formula; symmetry; method; remark; result
Cs2I4O11; P21/c; DFT-r2SCAN; -; "hole mass (at 12° from c) 1.2 m_e; hole mass (at 12° from the normal to the bc plane) 3.9 m_e; hole mass (along b) 6.8 m_e"
C₁₆H₂₆FeSe₂Si₂; P1̄; r2SCAN+rVV10 shifted to the HSE06 gap; -; "refractive index at 589 nm (at 34° from a) 1.68; refractive index at 589 nm (at 50° from b) 1.74; refractive index at 589 nm (at 13° from c) 1.83"
CsRbTiTe₃; C2/m; DFT-HSE06; -; "calculated least direct gap 1.44 eV; calculated band gap with spin-orbit coupling 1.41 eV; calculated least direct gap with spin-orbit coupling 1.41 eV"
Na₅Co₂S₄Br; I4mm; DFT-r2SCAN; -; mean spins with what they induce (Co) 2.77 μB
C₁₄H₈Cd₃N₁₀S₆; P1̄; r2SCAN+rVV10; -; mean electron mass 30.00 m_e
CaLaNiGa; Amm2; DFT-r2SCAN; -; "elastic constant (C44) 24.8 GPa; elastic constant (C55) 22.3 GPa; elastic constant (C66) 19.0 GPa"
Na₅Ti₂F₁₃; C2/m; r2SCAN shifted to the HSE06 gap; -; "refractive index at long wavelengths 1.50; electronic permittivity 2.24; refractive index at 589 nm 1.51; birefringence at long wavelengths 0.020; birefringence at 589 nm 0.021; Abbe number 51"
SrY₂F₈; P4/mmm; DFT-r2SCAN; -; "electron density of states mass 0.87 m_e; effective density of conduction states at 300 K 2e+19 per cm³; distance to the next conduction band 0.24 eV; hole mass 3.2 m_e; hole density of states mass 4.2 m_e; effective density of valence states at 300 K 2.2e+20 per cm³"
Zr₃MnRh₂; P4/mmm; DFT-r2SCAN; metallic, and in good metals electrons carry most of the heat; "bulk over shear modulus 3.16; longitudinal sound speed 4.77 km/s; transverse sound speed 2.25 km/s; mean sound speed 2.53 km/s; Debye temperature 288 K; minimum lattice thermal conductivity 0.75 W/(m K)"
YbPuSi2O7; C2; r2SCAN+U; -; "energy above hull 0.0 meV/atom; density 6.63 g/cm³"
MnPd5Zn2; I4/mmm; DFT-r2SCAN; -; states at the Fermi level 0.20 per eV per atom
NaLiTe; Pnma; r2SCAN+rVV10; -; "mean Bader charge (Na) 0.84 e; mean Bader charge (Li) 0.87 e; mean Bader charge (Te) -1.71 e"
YRh2Al9; I41/amd; DFT-r2SCAN; -; "interband ε2 (3 eV) 16; interband ε2 (5 eV) 10"
RbAc(SO₄)₂; P1̄; DFT-r2SCAN; -; "mean Bader basin volume (Rb) 23.8 Å³; mean Bader basin volume (Ac) 21.6 Å³; mean Bader basin volume (S) 3.4 Å³; mean Bader basin volume (O) 15.4 Å³"
Cs3Hg2CdCl9; P-3m1; r2SCAN+rVV10; -; "electron mass (in the ab plane) 0.20 m_e; electron mass (along c) 0.21 m_e"
C₂₈H₂₀N₄O₁₀; P1̄; r2SCAN+rVV10 shifted to the HSE06 gap; -; "calculated onset above band gap 0.02 eV; onset of direct absorption at 10 per μm 2.65 eV; direct absorption at 589 nm 0.00 per μm; efficiency of an ideal solar cell 0.5 μm thick by direct absorption 15.2 %"